At the HSE level, trigonal NiAgAu$_2$In$_2$ (space group P3m1) shows a bulk modulus of 100 GPa. According to GGA-PBEsol, tetragonal Sc$_3$Pt$_2$In (space group P4/mmm) (remark: doubtful: the k-mesh, or the interpolation on it, may be too coarse) has a bulk modulus of 92 GPa. At the SevenNet-0 (machine-learned potential) level, rhombohedral Co$_2$CuAl$_4$ (space group R$\bar{3}$m) shows a bulk modulus of 133 GPa. According to PET-OMat-S (machine-learned potential), cubic TiAg$_2$Al (space group Fm$\bar{3}$m) has a bulk modulus of 116 GPa. At the PET-OMat-S (machine-learned potential) level, tetragonal Ag$_5$Zn$_4$ (space group I4/mmm) shows a bulk modulus of 80 GPa. At the r²SCAN level, tetragonal AgCdSbS$_4$ (space group I$\bar{4}$) (on the lattice of AgCdPS4) shows a bulk modulus of 36 GPa. According to r²SCAN, Ba2WGaO6 (space group Fm-3m) has a bulk modulus of 177 GPa. According to GGA-PBEsol, rhombohedral GaBN$_2$ (space group R3m) has a bulk modulus of 246 GPa. According to GGA-PBEsol, monoclinic Co$_2$Pt$_2$Cu$_3$ (space group C2/m) has a bulk modulus of 207 GPa. According to PET-OMat-S (machine-learned potential), rhombohedral Sc$_8$Sn$_4$TeSe$_3$ (space group R$\bar{3}$m) has a bulk modulus of 62 GPa. At the GGA-PBEsol level, monoclinic In$_3$S$_4$ (space group C2/m) shows a bulk modulus of 54 GPa. At the SevenNet-0 (machine-learned potential) level, monoclinic Mg$_2$AgGaSeO$_3$ (space group Cm) shows a bulk modulus of 71 GPa. At the MEAM (force field) level, orthorhombic Pd$_5$Ni$_4$ (space group Immm) shows a bulk modulus of 188 GPa. At the r²SCAN level, CsSrSb (space group P63/mmc) shows a bulk modulus of 25 GPa. According to GGA-PBEsol, tetragonal MgNi$_4$Zn$_3$ (space group P4/mmm) (on the lattice of MgPd4Zn3) has a bulk modulus of 58 GPa. At the LDA level, PtTe2 (space group Pa-3) shows a bulk modulus of 110 GPa. According to r²SCAN, hexagonal VNi$_6$Ge$_6$ (space group P6/mmm) (on the lattice of HfNi6Ge6) has a bulk modulus of 143 GPa. According to rVV10, rhombohedral Y$_2$Sb$_2$Te$_3$ (space group R$\bar{3}$m) has a bulk modulus of 23 GPa. According to GGA-PBEsol, trigonal Pb$_3$Nb$_2$TiO$_9$ (space group P$\bar{3}$m1) has a bulk modulus of 188 GPa. According to GGA-PBEsol, tetragonal Sr$_2$PtCd$_3$Ga$_4$ (space group P$\bar{4}$m2) (on the lattice of Sr2PtZn3Ga4) has a bulk modulus of 107 GPa. According to SevenNet-l3i5 (machine-learned potential), Zr6NiGe2 (space group P-62m) has a bulk modulus of 123 GPa. According to SevenNet-l3i5 (machine-learned potential), monoclinic BaSrMgGa$_2$P$_4$ (space group Cm) has a bulk modulus of 47 GPa. According to PET-OMat-S (machine-learned potential), tetragonal ZrPt$_4$Au$_4$ (space group I4/mmm) has a bulk modulus of 184 GPa. According to rev-vdW-DF2, CoTeBr (space group P21/m) has a bulk modulus of 35 GPa.